Calculated properties

- F-43m CdSe(111)A on P-421m BaSe3(100): r²SCAN+rVV10 with HSE06 band edges valence band offset (film relative to the substrate) -0.09 eV, conduction band offset (film relative to the substrate) -0.55 eV
- largely disordered BaMo gate on a-ZrO2, interfacial oxygen 2 nm⁻²: DFT (r2SCAN) (remark: a learned potential made the glass) metal work function after separation from the dielectric 2.553 eV, work of separation with slabs frozen at the interface geometry 3.126 J/m^2
- Pnma NiSi(001) on P-3m1 CaMg2Bi2(10-11): r²SCAN+rVV10 shortest nearest-neighbour distance across the interface 2.49 Å, interfacial dipole shift 1.34 eV
- trirutile-type MgTa2O6(100) with a L12 TmIn3(100) overlayer: r²SCAN+rVV10 shortest nearest-neighbour distance across the interface 2.11 Å, interfacial dipole shift -1.22 eV
- In in place of Si at the interface of β-Si3N4 on Si(111), 1.95×10¹⁴ per cm²: DFT (r2SCAN) (remark: includes band bending; an idealized interface; this method failed its lab check) ΔV_dopant (electron energy, Si3N4 − Si) 0.27 eV
- 3C-SiC(110) covered by W: r²SCAN with HSE06 band edges (remark: this method failed its lab check) n-type Schottky barrier 0.12 eV, p-type Schottky barrier 2.11 eV; vs measured: W on SiC: Schottky barrier for holes 1.89 eV (p-type, CVD W); W on SiC (4H): Schottky barrier for electrons 1.17 eV ((0001) face, n-type, as-deposited contact, I-V)
- chalcopyrite-type ZnSnSb2(110) on top of cubic AlSb(110): r²SCAN+rVV10 (remark: not checked against measurements) valence band offset (film relative to the substrate) 0.48 eV, conduction band offset (film relative to the substrate) -0.72 eV
- Ni3Si on Si(001), with segregated Bi: DFT (r2SCAN) interfacial energy per unit area (γ_int) 1.04 J/m^2
- As in place of Si at the interface of SiO2 on Si(001), graded model, 0.84×10¹⁴ per cm²: DFT (r2SCAN) (remark: a nearly equal site gives another shift; includes band bending; an idealized interface; this method failed its lab check) ΔV_dopant (electron energy, SiO2 − Si) -0.45 eV
- tetragonal Ga2AsP(100) [zincblende (110)] on top of cubic AlAs(110): r²SCAN+rVV10 with HSE06 band edges (remark: not checked against measurements) valence band offset (film relative to the substrate) 0.41 eV, conduction band offset (film relative to the substrate) 0.19 eV
- tetragonal BaTiO3(100) with an orthorhombic BaPd(010) overlayer: r²SCAN+rVV10 (remark: this method failed a lab check: work of separation) ideal work of separation (W_sep) 1.39 J/m^2
- TiN(001)/CaWO4(001) (scheelite type): r²SCAN+rVV10 equilibrium interface separation deq 2.09 Å